Calculated properties

[r2SCAN] Ta4Mo3Ir [Pmmm], (112) surface: E_vac − EF = 4.6 eV
[HSE06] pyrite-type CdO2: calculated minimum direct band gap = 3.19 eV, calculated fundamental gap including spin–orbit effects = 3.15 eV
[r2SCAN+rVV10] CuMg2GaS4 [Pmn2_1]: E_f = -1.2 eV atom⁻¹
[the study of adsorption in HSE06+D4 (starting from r2SCAN's structures)] Y3RuGe3 [C2/m], (20-1) surface: energy of adsorption of oxygen from D4-corrected HSE06 = -1.42 eV
[r2SCAN] Zr2VAl3 [P6_3/mmc]: maximum local magnetic moment = 2.17 μB, saturation magnetic polarisation Js = 0.22 T, modulus of the electron spin polarization P(EF) = 53 %, energy change from FM to the most stable non-FM ordering = 185 meV per magnetic atom
[r2SCAN+rVV10] Bi2TeS5 [P2_1/m], (001) slab: surface energy per unit area = 0.3 J m-2
[r2SCAN] CrIr2Zn [P4/mmm]: volume per atom = 14 Å3/atom
[r2SCAN] Ti53GaC27N27 [P1]: E_f = -1.5 eV atom⁻¹
[HSE06] AlAsO3 [R-3]: calculated band gap Eg = 5.5 eV
[r2SCAN] LiW12Rh60 [Imm2], spin-paired calculation: E_f = -0.2 eV atom⁻¹
[HSE06+D3] chalcopyrite-type CuInTe2: total magnetic moment per atom = 0.0 Bohr magnetons per atom
[the study of doping limits (r2SCAN, against HSE06's band edges)] Y2SiO5 [C2/c]: n-type doping limit (E_CBM − EF) = 0.53 eV, p-type Fermi-level pinning energy above the valence-band maximum = 0.98 eV